Simulation summary

bare tetragonal W2N(001), β-Mo2N-type, reaction MoO2Cl2 → MoO2Cl* + Cl* at a full inhibitor layer of (dimethylamino)trimethylsilane (bound by SiMe3(NMe2) → SiC5H14N* + ½ H2; 2.0 per nm²), less one molecule per cell,, 1.46 nm² cell, gas at 10 Pa by transition-state theory on optB88-vdW//r²SCAN+rVV10 (remark: not checked against measurements; its electronic state is in doubt; the product can fall back, so it assumes a further step that takes 1 s; the slab has a lower form; with estimated vibrations) -> log10 of the net rate per site in s⁻¹ at 250 °C, ignoring competing reactions 2.6, log10 of the net rate per site in s⁻¹ at 400 °C, ignoring competing reactions 2.2, log10 of the net rate per site in s⁻¹ at 550 °C, ignoring competing reactions 1.9
amorphous Al2O3 with 7.2 OH per nm², reaction [C6H6N]* + WOCl4 → Cl* + [C6H6N]WOCl3 at a full inhibitor layer of aniline (bound by aniline + OH* → C6H6N* + H2O; 4.5 per nm²), less one molecule per cell,, 1.11 nm² cell, gas at 10 Pa by transition-state theory on optB88-vdW//r²SCAN+rVV10 (remark: not checked against measurements; from a constrained structure, not a true saddle; one patch of a glass that a learned potential made; the slab has a lower form; with estimated vibrations) -> log10 of the net rate per site in s⁻¹ at 250 °C, ignoring competing reactions -1.9, log10 of the net rate per site in s⁻¹ at 400 °C, ignoring competing reactions -1.6, log10 of the net rate per site in s⁻¹ at 550 °C, ignoring competing reactions -1.4
clean Ru(0001), reaction Ru(EtCp)2 → C14H17Ru* + H* (by C-H scission; Ru(EtCp)2 = bis(ethylcyclopentadienyl)ruthenium) at a full inhibitor layer of butyl(dimethylamino)dimethylsilane (bound by SiMe2(nBu)(NMe2) → SiC8H20N* + ½ H2; 1.9 per nm²), 1.57 nm² cell, gas at 10 Pa by transition-state theory on r²SCAN+rVV10 (remark: not checked against measurements; an unconfirmed saddle; assumes that the H is carried off; the inhibitors move aside, over an unknown barrier; with estimated vibrations) -> log10 of the net rate per site in s⁻¹ at 150 °C, ignoring competing reactions -0.8, log10 of the net rate per site in s⁻¹ at 250 °C, ignoring competing reactions -1.0, log10 of the net rate per site in s⁻¹ at 350 °C, ignoring competing reactions -1.0
dried a-SiO2 with strained, exposed Si sites and 1.4 free OH/nm², reaction HfCl4 → HfCl3* + Cl*, 1.45 nm² cell, gas at 10 Pa by transition-state theory on optB88-vdW//r²SCAN+rVV10 (remark: r2SCAN+rVV10 missed its lab check on sticking probabilities; one patch of a glass that a learned potential made; other bonds change too; the slab has a lower form; with estimated vibrations) -> log10 of the net rate per site in s⁻¹ at 150 °C, ignoring competing reactions -3.4, log10 of the net rate per site in s⁻¹ at 250 °C, ignoring competing reactions -0.4, log10 of the net rate per site in s⁻¹ at 350 °C, ignoring competing reactions 0.4, log10 of the net rate per site in s⁻¹ at 450 °C, ignoring competing reactions 0.4